Calculated properties

Task: estimate the GGA-PBEsol result for the (001) surface of CoPt [C2/m] (13.3 Å film).
Answer: ⟨dNN⟩ 2.537 Å, film thickness measured between the outermost atomic centers 11.77 Å and separation of the closest pair of atoms 2.510 Å

Q: What does GGA-PBE give for the (110) facet of Nb (niobium) (18.7 Å thick)?
A: The ⟨dNN⟩ is 2.817 Å, the film thickness measured between the outermost atomic centers is 16.15 Å and the separation of the closest pair of atoms is 2.776 Å.

Task: estimate the GGA-PBEsol result for the ZrTiSi4 (010) surface [Amm2] (7.2 Å thick).
Answer: ⟨dNN⟩ 2.491 Å, film thickness measured between the outermost atomic centers 5.936 Å and separation of the closest pair of atoms 2.377 Å

Q: What does rev-vdW-DF2 give for an atomically thin sheet of rhombohedral graphite (carbon) (2L)?
A: The ⟨dNN⟩ is 1.423 Å, the thickness t measured between outermost atomic centres is 3.344 Å and the mean interlayer spacing ⟨d⟩ is 3.344 Å.

Task: estimate the GGA-PBEsol result for the (100) surface of MgCd4Se2Te3 [I-4m2] (4.5 Å film).
Answer: ⟨dNN⟩ 2.646 Å, film thickness measured between the outermost atomic centers 2.986 Å and separation of the closest pair of atoms 2.498 Å

Task: estimate the rev-vdW-DF2 result for a sheet of MnFeTe2 [P-4m2] (4 layers).
Answer: ⟨dNN⟩ 2.573 Å, thickness t measured between outermost atomic centres 23.05 Å and mean interlayer spacing ⟨d⟩ 6.471 Å

Task: estimate the PBE+D3(BJ) result for a sheet of TlGa3Ge4Te4 [Cm] (1 layer).
Answer: ⟨dNN⟩ 2.547 Å, thickness t measured between outermost atomic centres 8.608 Å, a-axis length 4.123 Å and cell length b 7.115 Å

Task: estimate the GGA-PBEsol result for the InGaO3 II (10-10) surface (11.5 Å thick).
Answer: ⟨dNN⟩ 1.971 Å, film thickness measured between the outermost atomic centers 10.75 Å and separation of the closest pair of atoms 1.828 Å

Task: estimate the GGA-PBEsol result for the Mg2LaTaO6 (11-20) surface [R-3] (11.1 Å thick).
Answer: ⟨dNN⟩ 2.006 Å, film thickness measured between the outermost atomic centers 9.718 Å and separation of the closest pair of atoms 1.854 Å

Task: estimate the GGA-PBEsol result for the (100) facet of HfTiO4 (hafnium titanate) [C2/m] (5.0 Å thick).
Answer: ⟨dNN⟩ 1.959 Å, film thickness measured between the outermost atomic centers 3.861 Å and separation of the closest pair of atoms 1.884 Å

Task: estimate the GGA-PBEsol result for the ScInN2 (100) surface [C2/m] (4.8 Å thick).
Answer: ⟨dNN⟩ 2.112 Å, film thickness measured between the outermost atomic centers 3.206 Å and separation of the closest pair of atoms 2.047 Å

Task: estimate the GGA-PBE result for the TiNb2MoN4 (11-20) surface [P-6m2] (7.3 Å thick).
Answer: ⟨dNN⟩ 2.088 Å, film thickness measured between the outermost atomic centers 5.586 Å and separation of the closest pair of atoms 1.943 Å

Task: estimate the GGA-PBE result for the Ni2Al5 (11-20) surface [R-3m] (5.7 Å thick).
Answer: ⟨dNN⟩ 2.438 Å, film thickness measured between the outermost atomic centers 4.380 Å and separation of the closest pair of atoms 2.341 Å

Task: estimate the GGA-PBEsol result for the Al5PAs4 (11-20) surface [R3m] (4.0 Å thick).
Answer: ⟨dNN⟩ 2.371 Å, film thickness measured between the outermost atomic centers 2.525 Å and separation of the closest pair of atoms 2.295 Å

Task: estimate the GGA-PBEsol result for the Ga2CS (11-20) surface [R3m] (5.3 Å thick).
Answer: ⟨dNN⟩ 2.057 Å, film thickness measured between the outermost atomic centers 3.876 Å and separation of the closest pair of atoms 1.926 Å

Q: What does GGA-PBE give for the AuInSn (001) surface [C2/m] (11.6 Å thick)?
A: The ⟨dNN⟩ is 2.856 Å, the film thickness measured between the outermost atomic centers is 8.853 Å and the separation of the closest pair of atoms is 2.827 Å.

Q: What does GGA-PBEsol give for the SrCu2Ge2 (100) surface [I4/mmm] (8.4 Å thick)?
A: The ⟨dNN⟩ is 2.560 Å, the film thickness measured between the outermost atomic centers is 6.726 Å and the separation of the closest pair of atoms is 2.404 Å.

Task: estimate the PBE+D3(BJ) result for an atomically thin sheet of HfSe2 (hafnium diselenide) [P6_3/mmc] (2L).
Answer: ⟨dNN⟩ 2.688 Å, thickness t measured between outermost atomic centres 9.797 Å and mean interlayer spacing ⟨d⟩ 6.431 Å

Q: What does GGA-PBE give for the antifluorite lithium sulfide (110) surface [Fm-3m] (8.1 Å thick)?
A: The ⟨dNN⟩ is 2.404 Å, the film thickness measured between the outermost atomic centers is 5.928 Å and the separation of the closest pair of atoms is 2.387 Å.

Task: estimate the DFT-LDA result for the MgCdS2 (11-20) surface [P3m1] (6.0 Å thick).
Answer: ⟨dNN⟩ 2.394 Å, film thickness measured between the outermost atomic centers 4.362 Å and separation of the closest pair of atoms 2.353 Å

Task: estimate the GGA-PBEsol result for the CoFe (010) surface [Imma] (5.9 Å thick).
Answer: ⟨dNN⟩ 2.385 Å, film thickness measured between the outermost atomic centers 3.953 Å and separation of the closest pair of atoms 2.357 Å

Q: What does GGA-PBEsol give for the (11-20) surface of AgIn [P3m1] (4.7 Å film)?
A: The ⟨dNN⟩ is 2.769 Å, the film thickness measured between the outermost atomic centers is 3.373 Å and the separation of the closest pair of atoms is 2.686 Å.

Q: What does GGA-PBE give for the (001) facet of MgO (magnesium oxide) (12.7 Å thick)?
A: The ⟨dNN⟩ is 2.117 Å, the film thickness measured between the outermost atomic centers is 10.68 Å and the separation of the closest pair of atoms is 2.105 Å.

Q: What does GGA-PBEsol give for the (010) surface of HfO2 [P21212] (10.3 Å film)?
A: The ⟨dNN⟩ is 2.000 Å, the film thickness measured between the outermost atomic centers is 9.797 Å and the separation of the closest pair of atoms is 1.913 Å.